Task: estimate the r2SCAN shifted to the HSE06 gap result for ReEuH$_{9}$ (space group P6$_{3}$/mmc).
Answer: theoretical E$_{onset}$ − E$_{g}$ 0.03 eV, direct absorption edge (α = 10 μm⁻¹) 2.79 eV, direct optical absorption coefficient α at λ = 589 nm 0.00 per μm and ideal solar conversion efficiency of a 0.5 micron thick PV cell without phonon-assisted absorption 12.7 %

Q: What does r2SCAN shifted to the HSE06 gap give for Sr6GaN5 (space group P63/mcm)?
A: The theoretical E$_{onset}$ − E$_{g}$ is 0.62 eV, the direct absorption edge (α = 10 μm⁻¹) is 2.52 eV, the direct optical absorption coefficient α at λ = 589 nm is 4.7 per μm and the ideal solar conversion efficiency of a 0.5 micron thick PV cell without phonon-assisted absorption is 16.1 %.